Calculated properties

Ti2MoCo (Fm-3m) by r2SCAN → local magnetic moment on Ti -0.10 Bohr magnetons, local magnetic moment on Mo 0.09 Bohr magnetons, local magnetic moment on Co 0.38 Bohr magnetons